amorphous Si-O-C network in which 9% of the atoms are C and none are H (model stoichiometry Si42C10O64), one NO molecule, at the top of the barrier for crossing a ring of 9 Si and 9 O at one periodic cell's bottleneck, centred 2.42 Å from the nearest atom of the undisturbed structure, closest gas–glass contact N–O 2.52 Å by r2SCAN+rVV10 (remark: the glass is a bond-switching model; the search can miss sites where the gas takes an electron or reacts) => Bader charge of the molecule -0.02 e, share of the free molecule's spin that stays on it 0.97, bond length in the molecule 1.165 Å, largest displacement of an atom of the glass 0.18 Å, strain energy of the glass 0.09 eV
a-C:H network whose H atomic fraction is 36% (represented by C96H54), one HF molecule, at one cell's bottleneck, in a ring of 27 C atoms, centred 1.53 Å from the nearest atom of the undisturbed glass, closest contact H to H 1.69 Å, at the transition state by r2SCAN+rVV10 (remark: the glass is a bond-switching model) => Bader charge of the molecule -0.07 e, bond length in the molecule 0.952 Å, largest displacement of an atom of the glass 0.63 Å, strain energy of the glass 0.44 eV
amorphous SiO2 with one OH group to six Si (modelled as Si36O75H6), one triplet O2 molecule, at one cell's lowest site, centred 3.07 Å from the nearest atom of the undisturbed glass, closest contact O to H 2.84 Å, at rest by r2SCAN+rVV10 (remark: the glass is a bond-switching model; the search can miss sites where the gas takes an electron or reacts) => Bader charge of the molecule -0.01 e, share of the free molecule's spin that stays on it 0.99, bond length in the molecule 1.225 Å, largest displacement of an atom of the glass 0.04 Å, strain energy of the glass 0.00 eV
amorphous phase of SiO2, one triplet O2 molecule, at rest in the deepest energy well of a single cell, centered 3.25 Å from the closest atom of the undisturbed matrix, with a closest O–O contact of 3.23 Å by r2SCAN+rVV10 (remark: a learned potential made the glass; the search can miss sites where the gas takes an electron or reacts) => Bader charge of the molecule 0.00 e, share of the free molecule's spin that stays on it 1, bond length in the molecule 1.225 Å, largest displacement of an atom of the glass 0.02 Å, strain energy of the glass 0.00 eV
organosilicate glass (SiCOH) with one methyl group to each Si (modelled as Si22C22O33H66), one N2 molecule, at one cell's lowest site, centred 2.39 Å from the nearest atom of the undisturbed glass, closest contact N to H 2.76 Å, at rest by r2SCAN+rVV10 (remark: the glass is a bond-switching model) => Bader charge of the molecule -0.02 e, bond length in the molecule 1.112 Å, largest displacement of an atom of the glass 0.40 Å, strain energy of the glass 0.03 eV
organosilicate glass (SiCOH) with 25% of the bridging O atoms replaced by CH2 (Si32C16O48H32 supercell), one HF molecule, static, min.-energy site, 1 cell, d(center–nearest atom) = 2.44 Å in pristine glass, min. contact d(H···O) = 1.72 Å by r2SCAN+rVV10 (remark: the glass is a bond-switching model) => Bader charge of the molecule -0.04 e, bond length in the molecule 0.953 Å, largest displacement of an atom of the glass 0.07 Å, strain energy of the glass 0.05 eV
Si30C10O55H30 model of organosilicate glass (SiCOH) with a methyl-to-silicon ratio of 1:3, one N2 molecule, TS geometry at one supercell's bottleneck, centred 0.53 Å from the nearest atom of the empty host, with a closest N–H contact of 2.46 Å by r2SCAN+rVV10 (remark: the glass is a bond-switching model) => Bader charge of the molecule -0.02 e, bond length in the molecule 1.113 Å, largest displacement of an atom of the glass 2.87 Å, strain energy of the glass 0.55 eV
P-doped silica glass (PSG, atomic P/Si = 1/8, Si32P4O74 supercell), one Cl2 molecule, TS geometry at one supercell's bottleneck, centred 2.1 Å from the nearest atom of the empty host, with a closest Cl–O contact of 2.73 Å by r2SCAN+rVV10 (remark: the glass is a bond-switching model; what the saddle joins is unconfirmed; the top is approximate, as no saddle converged) => Bader charge of the molecule 0.03 e, bond length in the molecule 1.980 Å, largest displacement of an atom of the glass 0.71 Å, strain energy of the glass 0.86 eV
porous OSG (SiCOH) with CH3/Si = 2/3 (Si27C18O45H54 cell), one N2 molecule, static, min.-energy site, 1 cell, d(center–nearest atom) = 2.84 Å in pristine glass, min. contact d(N···H) = 2.73 Å by r2SCAN+rVV10 (remark: the glass is a bond-switching model) => Bader charge of the molecule 0.00 e, bond length in the molecule 1.112 Å, largest displacement of an atom of the glass 0.20 Å, strain energy of the glass 0.00 eV
amorphous phase of Al2O3, one H2 molecule, at the top of the barrier for crossing a ring of 4 Al and 4 O at one periodic cell's bottleneck, centred 1.88 Å from the nearest atom of the undisturbed structure, closest gas–glass contact H–O 1.99 Å by r2SCAN+rVV10 (remark: a learned potential made the glass) => Bader charge of the molecule -0.07 e, bond length in the molecule 0.740 Å, largest displacement of an atom of the glass 0.24 Å, strain energy of the glass 0.45 eV
borophosphosilicate glass with three B and two P to 14 Si (modelled as Si28B6P4O75), one H2O molecule, at one cell's bottleneck, in a ring of 8 Si, 2 B, 1 P and 11 O atoms, centred 2.04 Å from the nearest atom of the undisturbed glass, closest contact H to O 1.58 Å, at the transition state by r2SCAN+rVV10 (remark: the glass is a bond-switching model; a lower path may be missing) => Bader charge of the molecule -0.01 e, longest bond length in the molecule 0.987 Å, largest displacement of an atom of the glass 0.47 Å, strain energy of the glass 0.88 eV
hydrogenated amorphous silicon, with 10% H (modelled as H12Si108), one H2O molecule, at one cell's bottleneck, centred 0.65 Å from the nearest atom of the undisturbed glass, closest contact H to H 1.57 Å, at the transition state by r2SCAN+rVV10 (remark: a learned potential made the glass; for the intact gas, which may also react with the glass; what the saddle joins is unconfirmed) => Bader charge of the molecule -0.17 e, longest bond length in the molecule 0.995 Å, largest displacement of an atom of the glass 1.64 Å, strain energy of the glass 1.34 eV
sp²-bonded amorphous BN, one NH3 molecule, static, min.-energy site, 1 cell, d(center–nearest atom) = 2.02 Å in pristine glass, min. contact d(N···B) = 1.62 Å by r2SCAN+rVV10 (remark: the glass is a bond-switching model; for the intact gas, which may also react with the glass) => Bader charge of the molecule 0.02 e, longest bond length in the molecule 1.030 Å, largest displacement of an atom of the glass 0.34 Å, strain energy of the glass 1.07 eV
hydrogenated amorphous silicon carbonitride (SiCN:H) with 21% H (modelled as Si46N32C26H28), one H2O molecule, at one cell's bottleneck, in a ring of 11 Si, 5 C and 6 N atoms, centred 1.71 Å from the nearest atom of the undisturbed glass, closest contact H to H 1.60 Å, at the transition state by r2SCAN+rVV10 (remark: the glass is a bond-switching model; for the intact gas, which may also react with the glass) => Bader charge of the molecule -0.07 e, longest bond length in the molecule 0.983 Å, largest displacement of an atom of the glass 0.42 Å, strain energy of the glass 0.21 eV
amorphous phase of HfO2, one N2 molecule, static, min.-energy site, 1 cell, d(center–nearest atom) = 2.47 Å in pristine glass, min. contact d(N···O) = 2.50 Å by r2SCAN+rVV10 (remark: a learned potential made the glass; for the intact gas, which may also react with the glass) => Bader charge of the molecule -0.08 e, bond length in the molecule 1.113 Å, largest displacement of an atom of the glass 0.16 Å, strain energy of the glass 0.22 eV
amorphous Ta2O5, one H2O molecule, at one cell's bottleneck, in a ring of 7 Ta and 7 O atoms, centred 1.98 Å from the nearest atom of the undisturbed glass, closest contact H to O 1.80 Å, at the transition state by r2SCAN+rVV10 (remark: a learned potential made the glass; bonds of the glass change; for the intact gas, which may also react with the glass; one of the path's saddles is unconfirmed, so the barrier may be too low; a lower path may be missing) => Bader charge of the molecule 0.02 e, longest bond length in the molecule 0.977 Å, largest displacement of an atom of the glass 0.95 Å, strain energy of the glass 1.17 eV
amorphous Si4O5N2, one CH4 molecule, at one cell's bottleneck, in a ring of 6 Si, 3 N and 3 O atoms, centred 1.97 Å from the nearest atom of the undisturbed glass, closest contact H to O 1.89 Å, at the transition state by r2SCAN+rVV10 (remark: a learned potential made the glass) => Bader charge of the molecule -0.02 e, longest bond length in the molecule 1.093 Å, largest displacement of an atom of the glass 0.73 Å, strain energy of the glass 0.87 eV
amorphous phase of Al3O3N, one H2O molecule, static, min.-energy site, 1 cell, d(center–nearest atom) = 1.6 Å in pristine glass, min. contact d(H···O) = 1.52 Å by r2SCAN+rVV10 (remark: a learned potential made the glass; bonds of the glass change; for the intact gas, which may also react with the glass) => Bader charge of the molecule -0.13 e, longest bond length in the molecule 1.014 Å, largest displacement of an atom of the glass 0.98 Å, strain energy of the glass 1.43 eV
SiOCN (amorphous, 11 at% H, model formula Si40O40N18C10H14), one Cl2 molecule, static, min.-energy site, 1 cell, d(center–nearest atom) = 3.14 Å in pristine glass, min. contact d(Cl···N) = 2.52 Å by r2SCAN+rVV10 (remark: the glass is a bond-switching model; for the intact gas, which may also react with the glass) => Bader charge of the molecule -0.16 e, bond length in the molecule 2.063 Å, largest displacement of an atom of the glass 0.35 Å, strain energy of the glass 0.08 eV
hydrogenated a-SiCN containing 39 atom % H (Si36N22C28H54 supercell), one CO2 molecule, static, min.-energy site, 1 cell, d(center–nearest atom) = 2.13 Å in pristine glass, min. contact d(C···H) = 2.25 Å by r2SCAN+rVV10 (remark: the glass is a bond-switching model; for the intact gas, which may also react with the glass) => Bader charge of the molecule -0.06 e, longest bond length in the molecule 1.170 Å, largest displacement of an atom of the glass 1.79 Å, strain energy of the glass 0.05 eV
amorphous phase of GeS2, one H2 molecule, static, min.-energy site, 1 cell, d(center–nearest atom) = 3.38 Å in pristine glass, min. contact d(H···S) = 3.24 Å by r2SCAN+rVV10 (remark: a learned potential made the glass) => Bader charge of the molecule 0.00 e, bond length in the molecule 0.747 Å, largest displacement of an atom of the glass 0.05 Å, strain energy of the glass 0.00 eV
fluorosilicate glass (SiOF) with 7% F (modelled as Si36F8O68), one N2 molecule, at one cell's lowest site, centred 3.11 Å from the nearest atom of the undisturbed glass, closest contact N to F 3.07 Å, at rest by r2SCAN+rVV10 (remark: the glass is a bond-switching model) => Bader charge of the molecule -0.01 e, bond length in the molecule 1.113 Å, largest displacement of an atom of the glass 0.04 Å, strain energy of the glass 0.00 eV
hydrogenated amorphous silicon carbide (SiC:H) with 42% H (modelled as Si40C44H60), one NH3 molecule, at one cell's lowest site, centred 2.8 Å from the nearest atom of the undisturbed glass, closest contact H to H 2.36 Å, at rest by r2SCAN+rVV10 (remark: the glass is a bond-switching model) => Bader charge of the molecule -0.01 e, longest bond length in the molecule 1.021 Å, largest displacement of an atom of the glass 0.06 Å, strain energy of the glass 0.01 eV
amorphous HfSiO4, one N2 molecule, at one cell's lowest site, centred 3.1 Å from the nearest atom of the undisturbed glass, closest contact N to Hf 2.71 Å, at rest by r2SCAN+rVV10 (remark: a learned potential made the glass; bonds of the glass change) => Bader charge of the molecule -0.01 e, bond length in the molecule 1.111 Å, largest displacement of an atom of the glass 0.78 Å, strain energy of the glass 0.08 eV